Computed values

Calculations on CoFe6Ni7 in P4/mmm with PBEsol yield a net moment of 1.50 μB/atom.
In experiments on unstrained CuCr2Se4 (spinel, Fd-3m), the saturation moment per atom is 0.706 μB (4 K). Calculations on spinel CuCr2Se4 (uniaxial strain ε = -2.25% along [111]) with HSE06 yield a net moment of 0.78 μB/atom.
Calculations on Ti2Cr2CN3 in Cmm2 (uniaxially strained by +1.5% along [001], zero transverse strain) with HSE06 yield a net moment of 0.00 μB/atom.
With LDA, we obtain for CuSnGeO5 in C2/c (on the lattice of CdSnGeO5) a net moment of 0.12 μB/atom.